Simulation summary

formula & space group & system & theory & result \\
\hline
hexagonal Ga$_2$Rh$_3$Ca & P6/mmm & neutral vacancy on the Ca sublattice & PBEsol & change of the net moment by a vacancy 0.00 μB \\
cubic Cr$_3$Ta$_3$C & Fd$\bar{3}$m & - & r2SCAN & magnetic moment 0.00 μB/atom \\
monoclinic GaZn$_2$Li$_4$SbS$_8$ & C2 & - & r2SCAN+rVV10 & magnetic moment 0.00 μB/atom \\
In8ZrRu(BO3)10 & P-1 & - & r2SCAN & formation energy -2.31 eV/atom \\
hexagonal W$_4$TiMnSe$_{12}$ & P$\bar{6}$ & - & r2SCAN & formation energy -0.66 eV/atom \\
trigonal GaPt$_3$Ge$_5$ & P3m1 & - & r2SCAN & bulk modulus 130 GPa \\
rhombohedral CuPdRu & R$\bar{3}$m & - & r2SCAN & bulk modulus 214 GPa \\
monoclinic VO(AsO$_4$) (vanadyl arsenate) & Cc & - & HSE06 & calculated band gap 3.66 eV \\